Calculated properties

VOCl, sheet, +1.2% biaxial strain in its plane / r2SCAN / ionization energy 5.84 eV
Zn₂HgBeTe₄ (#160) / PBEsol / Debye temperature from elastic wave velocities 205.2 K
WNbCN (#156) / PBEsol / volume 10.6 A^3/atom
K₄Zn₄As₂BiSb (#107) / HSE06 / formation energy per atom -0.44 eV per atom
Al₂Ga₄P₃As₃ (#6), +1.2% [100] uniaxial strain / PET-OMat-S (machine-learned potential) / ΔE vs. the undeformed cell 1.138 meV/atom / uniaxial tensile stress (negative in compression) 1.348 GPa
Y2Ni3ZnGe4 (P-4m2), at 16 GPa / N12 / mean density of states in a window of roughly ±0.2 eV centred on E_F 0.324 states/eV per atom
Ir₃La₄Si (#25), under 3 GPa pressure / SCAN+rVV10 / mean density of states in a window of roughly ±0.2 eV centred on E_F 0.594 states/eV per atom
tetragonal Ru₂Sr₃O₇ / r2SCAN / a-axis length 3.939 Å / lattice parameter c 20.30 Å / mass density 6.084 g/cm³ / avg. NN distance r_NN 2.121 Å / min. O–1NN distance 1.970 Å / maximum first-shell O–neighbour separation r_max 1.993 Å; vs experiment: a = 3.89, c = 20.552 Å (Sr3Ti2O7 type)
AuGa3As2Se2 (P-4m2) / HSE06 / volume 23.8 A^3/atom
Ti₄CuAgPtNi (#25) / EAM (force field) (remark: doubtful: it relaxed to a cell whose proportions differ from the given one's by over 8%) / minimum optical phonon frequency ω_min at the Γ point (imaginary modes negative) 87.81 cm⁻¹
Pt₇Hf (#139) / LAK / calculated electronic band gap 0.00 eV
WNb₃Ta₄ (#123) / PBEsol / mean density of states in a window of roughly ±0.2 eV centred on E_F 1.217 states/eV per atom